Simulation summary

EV93 gives Fe3Co4Sn2 (P-3m1) (on the lattice of Fe3Co4Ge2) a net moment of 1.43 μB per atom. DFT-PBEsol gives orthorhombic Co5 Mn1 (Cmmm, No. 65) a net moment of 1.58 μB per atom.